{"formula": "Si substituting for Al at the Σ9 (221)[1-10] symmetric tilt grain boundary in CsCl-type NiAl", "case": "1.35 solute atoms per nm²", "xc": "RPBE", "remark": "not checked against measurements; a lower structure may exist", "ΔE_seg, most stable site, referenced to the like site in bulk NiAl (negative for binding) [eV]": -0.40}